| Compound | Symmetry | System | Theory | Hole eff. mass (directional harmonic avg.) [m₀] |
|---|---|---|---|---|
| In2SeS | - | isolated sheet, ε_biax = +1% in plane | GGA-PBE | 3.756 |
| TiGeO4 | Pmn21 | on the lattice of SnGeO4 | GGA-PBE | 1.708 |